thermal ALD of Mo on Mo(110) from Mo((CH3)3CN)2Cl2, then O2, then CH3OH, doses: 10 Pa for 2 s then 100 Pa for 10 s then 100 Pa for 10 s, with 5 s purges
functional: a mean-field microkinetic model on rev-vdW-DF2 (worse than guessing on published processes)
remark: this model missed its lab check; the model has no sink for the precursor's carbon, so any that stays limits growth; saturation is unsure, as dense layers rebuild the surface; no growth of Mo, with solid C favoured; that may be false, as this functional puts deposition too far uphill
net growth per cycle (GPC) of Mo at 200 °C: 0.00 atoms/nm²

thermal ALD of Mo3Si on Si-terminated Mo3Si(110) from MoO2Cl2, then SiH4, doses: 10 Pa for 2 s then 100 Pa for 10 s, with 5 s purges
functional: a mean-field microkinetic model on r2SCAN+rVV10//rev-vdW-DF2 (worse than guessing on published processes)
remark: this model missed its lab check; some by-products' volatility is assumed; saturation is unsure, as dense layers rebuild the surface; no growth of Mo3Si, with solid SiO2 favoured; that may be false, as this functional puts deposition too far uphill; not yet steady
net growth per cycle (GPC) of Mo at 100 °C: 0.00 atoms/nm²
net growth per cycle (GPC) of Si at 100 °C: 0.0077 atoms/nm²

thermal ALD of MoSi₂ on Si-terminated tetragonal MoSi₂(112) using Mo(CO)₆ and then Si₂H₆, doses: 10 Pa for 2 s then 100 Pa for 10 s, with 5 s purges
functional: a mean-field microkinetic model on optB88-vdW//rev-vdW-DF2 (worse than guessing on published processes)
remark: this model missed its lab check; the model has no sink for the precursor's carbon, so any that stays limits growth; saturation is unsure, as dense layers rebuild the surface; no growth of MoSi2; that may be false, as this functional puts deposition too far uphill
net growth per cycle (GPC) of Mo at 400 °C: 0.025 atoms/nm²
net growth per cycle (GPC) of Si at 400 °C: 0.051 atoms/nm²